Simulation summary

| crystal | symmetry | method | remark | result |
|---|---|---|---|---|
| Sr$_{7}$Sc$_{6}$TiO$_{18}$ (02$\bar{2}$1) surface | R$\bar{3}$ | r²SCAN | may be polar | surface energy γ 1.2 J/m^2 |
| KSbTeSe | P2$_{1}$/c | vdW-DF-cx | - | heat of formation -0.6 eV per atom |